First-principles data

Si, substitutional Mn, charge 0, spin 3/2, about C3v symmetry, nucleus: Si with 4 Si at 2.33 to 2.36 Å, 3.96 Å from the atom with the most spin, mean of 3 alike | HSE (remark: may be spin-contaminated) | site spin magnetisation (Voronoi-cell integration): 0.009 electrons | l = 0 projected spin population in the atom's PAW sphere: 0.003 electrons | local p-channel spin population (PAW-sphere projection): 0.005 electrons | Nd↑ − Nd↓ in the atom's PAW sphere: -0.001 electrons